Simulation summary

Q: What does r2SCAN+D3(BJ)-ATM give for Si substituting for Ga in Mg-In-Ga compound Mg9InGa2 (P4/mmm) (1 of 8 replaced)?
A: The substitution energy is 0.45 eV.

Q: What does HSE06 hybrid DFT give for Sb substituting for Cd (site 2 of 2) in Cd3HgTe4 (cadmium mercury telluride) (I-42m) (1 of 15 replaced) (remark: doubtful)?
A: The substitution energy is 2.75 eV.

Q: What does vdW-DF2 give for Fe substituting for Sn in lanthanum stannate pyrochlore (1 of 8 replaced) (remark: doubtful: it includes the strain energy of another functional's geometry)?
A: The substitution energy is 1.85 eV.

Q: What does MACE-MPA-0 (machine-learned potential) give for As substituting for Si (site 1 of 2) in PdSi3P4 (I-42m) (1 of 12 replaced)?
A: The substitution energy is 1.15 eV.

Task: estimate the MACE-MPA-0 (machine-learned potential) result for Co substituting for Os in α-osmium tetraphosphide (1 of 6 replaced).
Answer: substitution energy 0.56 eV

Task: estimate the HSE06 hybrid DFT result for Mn substituting for Ta in TaMoN (tantalum molybdenum nitride) (P4/nmm) (1 of 8 replaced).
Answer: substitution energy 1.65 eV

Q: What does DFT (PBEsol) give for Ag substituting for In in Sr-Mg-Pt-In compound SrMg2PtIn (I4mm) (1 of 5 replaced)?
A: The substitution energy is 0.20 eV.

Q: What does AM05 give for Zr substituting for vanadium in vanadium aluminium carbide MAX phase (1 of 16 replaced) (remark: doubtful: it includes the strain energy of another functional's geometry)?
A: The substitution energy is 0.57 eV.

Task: estimate the PET-OMAD-S (machine-learned potential) result for Nb substituting for vanadium in V-Ir-Rh compound VIr6Rh (P4/mmm) (1 of 4 replaced).
Answer: substitution energy -0.15 eV

Task: estimate the HSE06 hybrid DFT result for vanadium substituting for Hf (9-fold site) in Hf2MoPtSi2 (hafnium molybdenum platinum silicide) (Pmn21) (1 of 8 replaced).
Answer: substitution energy 1.25 eV

Task: estimate the PET-OMat-S (machine-learned potential) result for As substituting for Si in half-Heusler LiAlSi (1 of 16 replaced).
Answer: substitution energy -0.51 eV

Task: estimate the HSE06 hybrid DFT result for Ag substituting for Au in Sr3Au2 (R-3) (1 in 12).
Answer: substitution energy 0.98 eV